Compound	System	Functional	Remark	Result
α-cristobalite SiO₂(101) with a single-silanol density of 4.9 nm⁻²	band of the bend of CH bonded to two C and Ru (mixed with the C-C stretch of CH bonded to two C and Ru; the 4th highest in wavenumber of 5 such; one mode per cell) at the reacting site before the step O-Ru(C5H5)* + H2O → O-Ru(OH)* + CpH (earlier: RuCp2 binds at O-H and loses Cp as CpH), computational cell 1.6 nm² in area	rev-vdW-DF2	not checked against measurements	infrared band strength per cell for out-of-plane polarisation 0.4 km/mol
SiMe3(NHSiMe3) adsorbed on hydroxylated monoclinic HfO2(-111), with 2.3 terminal OH, 2.3 bridging OH and 2.3 H2O per nm²	coverage 0.76 per nm², intact	r2SCAN+rVV10	-	net Bader charge of the adsorbate 0.04 e; shift in the local vacuum level above the surface upon adsorption -0.31 eV
tungsten-doped rutile GeO₂ (P42/mnm), 6.25% Ge-site substitution, 2.2×10²¹ cm⁻³	neutral-dopant supercell, cell held at the pristine r2SCAN lattice, point symmetry mmm at the site, spin-orbit coupling omitted	r²SCAN	not checked against measurements; another form is close in energy, and other methods may prefer it; dopant states pin the Fermi level, so the carrier count is an estimate	mean energy of the second-lowest minority-spin W d level in the conduction band relative to the VBM 4.59 eV; lower band edge of the second-lowest W d minority-spin level in the CB above the VB edge 4.41 eV; E_top − E_VBM of the second-lowest minority-spin W d-derived level in the conduction band 4.94 eV; tungsten (W) d level filling, second-lowest minority-spin level in the conduction band 0.0 %; W weight of the second-lowest minority-spin W d state in the conduction band 65 %
an α-In2Se3-type monolayer of Al2O3	relaxed from a polar start, fourfold metal below and sixfold above	HSE06 on r2SCAN+rVV10 geometries	not checked against measurements; another form is lower than the polar one	VBM at K relative to the vacuum level above -9.949 eV